DFT results

When the point defect P_i in alpha-Ge (charge state -1) is calculated with DFT-PBEsol (remark: rough, as its electronic state depends on the k-points; the host's gap nearly or wholly closes in this functional; rough, as an atom is too loosely held to be harmonic; sensitive to a small gap between the defect's levels), the on-site force constant of P (softest direction) is 1.6 eV/Å², the on-site force constant of P (intermediate direction) is 8.6 eV/Å² and the on-site force constant of P (stiffest direction) is 16.7 eV/Å².